Formula  Symmetry  Case  Theory  Remark  Result
clean GaAs(110), strained by +3.0% in its plane  -  neutral Al atom on Ga's site, 1.44 nm² cell  ωB97M-V//r2SCAN+rVV10  r2SCAN+rVV10 missed its lab check  surface segregation energy referenced to layer 6, negative if favored 0.23 eV; ΔE_seg(L6→L2), negative for favourable segregation -0.03 eV; ΔE_seg(L6→L3), negative for favourable segregation 0.01 eV; segregation energy from the sixth to the fourth atomic layer, negative if favourable 0.00 eV
an interstitial N2 molecule in amorphous In-Ga oxide (In:Ga = 2:1)  -  mean over sites beside voids  r2SCAN + transition-state theory  a learned potential made the glass; not checked against measurements; a lower hop is often missed; one hop doesn't show how mobile it is  decimal logarithm of the lowest-barrier N₂ hopping rate per second at 100 °C, charge 0 -16.4; decimal logarithm of the lowest-barrier N₂ hopping rate per second at 250 °C, charge 0 -8.1; decimal logarithm of the lowest-barrier N₂ hopping rate per second at 400 °C, charge 0 -3.5
gas-phase reaction e + PtCl₂(CO)₂ → PtCl(CO)₂ + Cl⁺ + 2e  -  -  CCSD(T)//ωB97X-D3(BJ)  not checked against measurements  0 K thermochemical threshold energy 16.26 eV
alpha-quartz SiO2  P3221  C on O's site next to interstitial K, charge 0, spin 1/2, about C1 symmetry, nucleus: K with 8 O at 2.48 to 3.01 Å, part of the defect, 4.96 Å from the atom with the most spin  DFT-HSE06  the sign means little, as η is near 1  eQV_zz/h for the potassium-39 nucleus 4.44 MHz; ηQ 0.97
wurtzite gallium mononitride  -  F-Be pair (Fᵢ–Be_Ga), charge 0, atom: F with 1 N at 1.54 Å and 1 Be at 1.62 Å, part of the defect  DFT-r2SCAN  -  QTAIM atomic charge of F in the ground state -0.58 e
rhombohedral perovskite lanthanum aluminium oxide  -  La-site Ru (Ru_La)  r2SCAN with HSE06 band edges  -  zero-phonon energy for hole capture at a centre of charge -1 2.76 eV; reorganisation energy λ for hole capture by a centre of charge -1 0.97 eV; avg. phonon energy (h⁺ capture at q = -1) 62 meV; lower-bound Huang-Rhys factor for capture of a hole by the defect with charge -1 15.5; crossing-point barrier for nonradiative multiphonon hole capture by the center in charge state -1 0.82 eV; emission FWHM at 300 K for hole capture in charge state -1 0.63 eV
carbon substituted on a Si site at the CSL interface between C54-type TiSi₂(001) and N-terminated TiN(111)  -  substituting for Si 1.9 Å from the interface plane, 1 solute per 1.38 nm², 7:19 surface-cell match, 4.2° rotation, TiN strained -3.1% and -3.6%, a < b < c setting  DFT-r2SCAN  not checked against measurements; an idealized interface, with no sites tried inside the TiN; the solute relaxes over 1 Å off that site  segregation energy from its most stable form, off the lattice sites beside an empty Si site, in bulk TiSi2 (negative if bound) -2.66 eV
gas-phase dissociative ionization e⁻ + Zr(tBu)(OMe)3 → Zr(OMe)3⁺ + tBu + 2 e⁻  -  -  B2GP-PLYP-D3(BJ)//ωB97X-D3(BJ)  not checked against measurements  0 K thermochemical threshold energy 8.48 eV